amorphous oxide with a metal composition of In:Ga:Zn = 3:1:1, In atom (neighbours O at 2.10, 2.18, 2.21 and 2.21 Å; nearest metal In at 3.06 Å; 1.88 Å from the defect) with the most spin in its sphere at an O vacancy holding one H (charge 0; as H on metal; the missing O was bonded to 3 In; nearest metals In at 1.9 Å, In at 2.1 Å, In at 2.5 Å, Zn at 2.6 Å and In at 3.6 Å)
functional: HSE06 on r²SCAN geometries
remark: a learned potential made the glass; this form is never the stable one in HSE06
s-orbital spin population in the atom's PAW sphere: 0.096 electrons
p-projected spin density integrated over the atomic PAW sphere: 0.080 electrons
spin-up minus spin-down d occupation in the atom's PAW sphere: 0.007 electrons

amorphous Ga-Zn mixed oxide with a molar Ga-to-Zn ratio of 1:5, Zn atom (neighbours O at 1.93, 2.05, 2.12 and 2.13 Å; H at 1.70 Å; nearest metal Zn at 3.04 Å; 1.7 Å from the defect) at interstitial H (charge 0; as H on metal; nearest metals Zn at 1.7 Å, Zn at 1.7 Å, Ga at 2.9 Å, Zn at 3.0 Å and Zn at 3.1 Å)
functional: DFT (r2SCAN)
remark: a learned potential made the glass; the structure isn't a minimum in HSE06; this form is never the stable one in HSE06
s-orbital spin population in the atom's PAW sphere: -0.008 electrons
p-projected spin density integrated over the atomic PAW sphere: -0.010 electrons
spin-up minus spin-down d occupation in the atom's PAW sphere: 0.095 electrons